| Crystal | Space group | Theory | Remark | Formation enthalpy [eV atom⁻¹] |
|---|---|---|---|---|
| Ti2ZrHfSi4Ge4 | P2 | DFT (PBE) | doubtful: it includes the strain energy of another functional's geometry | -0.47 |